monoclinic Ba₃Ir₂Si₄ (C2/m)
functional: r2SCAN
reflectance at a wavelength of 450 nm: 35 %
reflectance at a wavelength of 550 nm: 37 %
reflectance at a wavelength of 633 nm: 39 %
reflectance at a wavelength of 650 nm: 41 %

orthorhombic Sc₂PtAl (Pmm2)
functional: r2SCAN
reflectance at a wavelength of 450 nm: 45 %
reflectance at a wavelength of 550 nm: 49 %
reflectance at a wavelength of 633 nm: 49 %
reflectance at a wavelength of 650 nm: 50 %

tetragonal Pt₂ZnAl (P4/mmm)
functional: r2SCAN
mean atoms-in-molecules (AIM) basin volume for Pt: 20.8 Å3
mean atoms-in-molecules (AIM) basin volume for Zn: 10.9 Å3
mean atoms-in-molecules (AIM) basin volume for Al: 4.5 Å3

tetragonal CsBi₄F₁₃ (I4̄)
functional: r2SCAN
formation energy from the elements: -2.67 eV per atom